First-principles data

N4 Si3 (P31c), α-Si3N4-type, uniaxial-stress tension in the [0001] direction, remaining stresses relaxed
functional: RPBE
remark: not checked against measurements
engineering tensile strain at the peak stress: 25 %